SnSi2O6 (C222), (001) in-plane biaxial strain of +1.6%, no out-of-plane cell relaxation | HSE06@PBE | theoretical minimum direct band gap 5.050 eV
Y2Sc3N5 (C2/m), -1.5% uniaxial strain parallel to [100] | PBEsol | a 10.69 angstrom | cell length b 3.289 angstrom | c lattice constant 8.034 angstrom | ρ 5.154 g/cc | average distance from each atom to its closest neighbor 2.240 angstrom | minimum first-shell coordination distance d_min of Y 2.316 angstrom
ScInAl2O6 (R3), +2% biaxial strain in the (10-10) plane, other dimensions held | PBEsol | average in-plane stress (σxx + σyy)/2 (tensile > 0) 7.604 GPa
ordered Zr0.75Ti0.25PtSi (Pm), (001) in-plane biaxial strain of +2%, no out-of-plane cell relaxation | PBEsol (remark: doubtful: the average over energy may be far from the value at the Fermi level itself, and can even change the other way) | average DOS within approximately ±0.4 eV of the Fermi level 0.368 states/eV per atom